Crystal & Space group & System & Functional & Remark & Result \\
\hline
C2H5OH(ads) on clean W(110) & - & coverage 0.88 per nm², intact & rev-vdW-DF2 & the same calculation in r2SCAN+rVV10 missed its lab check & adsorption energy (negative if bound) -0.97 eV \\
the gas-phase reaction Ti(NMe2)4(CO) → Ti(NMe2)4 + CO & - & - & r2SCAN-D4//PBE0-D3(BJ) & not checked against measurements; a ligand is only loosely held & ΔH$_{diss}$(298 K) of the bond 10.5 kJ/mol \\
zinc-blende InAs & F-43m & Mg on In's site, charge -1, no free-carrier scattering, 1e20 defects/cm³ & PBEsol (partly with r2SCAN force constants) + T-matrix and Boltzmann transport & the same calculation in r2SCAN missed its lab check on dopants that give free carriers; the change in the bonds probably reaches beyond the atoms calculated; the host's gap nearly or wholly closes in this functional & mean phonon-defect scattering rate at 0.5 THz (mass perturbation only) 0.045 ns⁻¹; mean phonon-defect scattering rate at 1 THz (mass perturbation only) 1.0 ns⁻¹; mean phonon-defect scattering rate at 1.5 THz (mass perturbation only) 14 ns⁻¹; mean phonon-defect scattering rate at 2 THz (mass perturbation only) 35 ns⁻¹ \\
tetragonal PTO & P4mm, tetragonal & tungsten replacing titanium & DD-RSH-CAM & - & nearest-neighbour distance d$_{NN}$ of W (neighbour: O), charge +2 1.73 Å; magnitude of the W displacement from its lattice site for defect charge +2 0.19 Å; nearest-neighbour distance d$_{NN}$ of W (neighbour: O), charge +1 1.73 Å; magnitude of the W displacement from its lattice site for defect charge +1 0.14 Å; nearest-neighbour distance d$_{NN}$ of W (neighbour: O), charge 0 1.72 Å; magnitude of the W displacement from its lattice site for defect charge 0 0.10 Å \\